formula	space group	case	method	remark	total magnetic moment per cell [μB]	maximum local spin moment [μB]
Ga4NP2As	P-4m2	neutral Ga-on-As antisite, 32-atom cell	PBEsol+D3	doubtful: the moment doesn't fit the electron count, so bands are partly filled on this k-mesh	0.664	0.072
KAgRuF6	P312	neutral F interstitial, 27-atom cell	r2SCAN	-	7	1.508
rhombohedral Li7O6Ta	R3	Pt-on-Li substitution (PtLi) (site 1 of 3), 1 in 28	AM05	-	0.999	0.601
monoclinic AlO4V	P2/c	Mg-on-Al substitution (Mg_Al), 1 in 4	r2SCAN	-	1	0.428